bare C54-TiSi2(001), surface Ti atom (bonded to H and 8 Si, and to B of the adsorbate; level with the adsorbate-free surface's top heavy atom) beside intact adsorbed BH3, coverage 0.64 per nm²; PBEsol ΔSCF on r2SCAN+rVV10 geometries (remark: its lab check passed, but had no case like this; the thin slab distorts; the surface is metastable, as it has a lower form; its calibration, in a metal, may not carry over; a bond of the surface opens); core-level Ti 2p3/2 binding energy (from the Fermi level, calibrated to one measured line) 453.94 eV
gaseous SnH3(NEt2), name: (diethylamido)trihydridotin; G0W0@ωB97X-D3(BJ)//ωB97X-D3(BJ) (remark: not checked against measurements); binding energy of occupied level 14 (counted from the highest, with levels of like energy grouped) 20.5 eV; binding energy of occupied level 15 (counted from the highest, with levels of like energy grouped) 22.8 eV; binding energy of occupied level 16 (counted from the highest, with levels of like energy grouped) 24.4 eV; binding energy of occupied level 17 (counted from the highest, with levels of like energy grouped) 27.3 eV
amorphous In-Ga-Zn oxide (In:Ga:Zn = 10:1:1), In atom (with a share of the trapped electrons; neighbours O at 2.13, 2.14, 2.15 and 2.33 Å; nearest metal In at 2.74 Å; 4.39 Å from the defect) at interstitial H (charge -1; as a hydroxyl; nearest metals Ga at 2.4 Å, In at 2.6 Å, In at 2.7 Å, In at 2.7 Å and In at 3.2 Å); r²SCAN (remark: a learned potential made the glass; metals trap two of the electrons, and in HSE06 such forms are almost never as stable as charge +1; includes a lasting rearrangement of the glass); gain of s electrons in the atom's sphere (relative to the same atom without the defect) 0.11
OH-terminated amorphous Al2O3 (7.2 OH nm⁻²), O atom (in a molecule with no bond to the surface; bonded to C; one of 3 alike) of intact adsorbed tricarbonyl(2,3-dimethylbutadiene)ruthenium, surface coverage 0.90 nm⁻²; PBEsol ΔSCF on r2SCAN+rVV10 geometries (remark: not checked against measurements; one small patch, and a learned potential made the glass; the surface is metastable, as it has a lower form); core-level O 1s binding-energy shift (relative to O bonded to C in gaseous Ru(dmbd)(CO)3) -0.22 eV